r2SCAN+rVV10 gives an O atom (bonded to C, and to Si of the surface; O-C 1.27 Å, O-surface Si 1.78 Å) of intact adsorbed W(CO)6 on bare (010) surface of NiSi (space group Pnma, b < a and b < c) (0.89 nm⁻² coverage) (remark: the thin slab distorts; the surface is metastable, as it has a lower form; a bond of the surface opens) a vertical distance above the highest heavy atom of the adsorbate-free surface of 1.5 Å.

HSE06 predicts that the (B_Si + As_Si) complex in α-quartz silicon(IV) oxide (lowest formation energy configuration for each q) (remark: the supercell may bias an open shell's anisotropy; not checked against measurements) has a thermodynamic transition level ε(+1/0) relative to the valence band maximum at a hydrostatic volumetric strain of -1.5% of 0.750 eV, a thermodynamic transition level ε(+1/0) relative to the valence band maximum at a hydrostatic volumetric strain of +1.5% of 0.686 eV, a (+1/0) charge transition level above the VBM at +2% biaxial strain in the (001) plane of 0.642 eV, a (+1/0) charge transition level above the VBM at -1% strain under uniaxial stress along [100], most favorable defect orientation of 0.719 eV and a (+1/0) charge transition level above the VBM at +1% strain under uniaxial stress along [100], most favorable defect orientation of 0.683 eV.

B2GP-PLYP-D3(BJ)//ωB97X-D3(BJ) predicts that the gas-phase dissociative electron attachment e⁻ + BMe2(NMe3) → BMe2⁻ + NMe3 (remark: not checked against measurements) has a thermodynamic threshold (T = 0 K) of 1.04 eV.

r2SCAN ΔSCF gives an In atom (neighbours O at 2.12, 2.17, 2.19, 2.31 and 2.63 Å; H at 1.78 Å; nearest metal Zn at 3.08 Å; 1.78 Å from the defect) at an O vacancy holding one H (charge +1; as H on metal; the missing O was bonded to 1 In, 1 Ga and 1 Zn; nearest metals In at 1.9 Å, Ga at 2.3 Å, Zn at 2.4 Å, In at 2.8 Å and In at 3.4 Å) in glassy InGaZnO₄ (remark: not checked against measurements; a learned potential made the glass; without the cell's charged background, about 0.2 eV higher per unit of positive charge) an indium 3d core-level binding energy minus its mean value in the film without defects of -0.05 eV.

B2GP-PLYP-D3(BJ)//ωB97X-D3(BJ) predicts that the reaction SnI₄(g) → SnI₃(g) + I(g) (remark: not checked against measurements) has a ΔE_diss(0 K) of 2.29 eV.

HSE06-D3(BJ)//r2SCAN+rVV10 gives the reaction Al* + 3 F* + H2(g) → Al vacancy + AlHF2(g) + HF(g) at a top Al atom (originally bonded to 5 F) on amorphous-state AlF₃ (cell area 1.39 nm²) (remark: r2SCAN+rVV10 missed its lab check on which materials etch; one site of one small amorphous model) an overall energy of reaction per atom etched of 5.37 eV.

r2SCAN+rVV10 with HSE06 band edges + a hydrogenic model with r2SCAN's band mass gives the point defect Br_Se in hexagonal cadmium(II) selenide (at the chemical-potential limit giving the lowest formation energy, Δμ(Br) = -1.57 eV, Δμ(Se) = -1.45 eV (elemental references)) (remark: not checked against measurements) a defect formation energy ΔHD,q (q = 0, EF = EV) of 0.51 eV.

harmonic transition-state theory on r2SCAN+rVV10//rev-vdW-DF2 predicts that CH₃O* → CH₃* + O* on Co(0001) (remark: the same calculation in rev-vdW-DF2 missed its lab check on barriers) has a 200 °C forward rate constant, log10(k/s⁻¹) of -2.7, a 300 °C forward rate constant, log10(k/s⁻¹) of 0.0, a 400 °C forward rate constant, log10(k/s⁻¹) of 2.0 and a log10 of the reverse rate coefficient in s⁻¹ per surface site at 300 °C, for unit coverages of the reacting species of -3.9.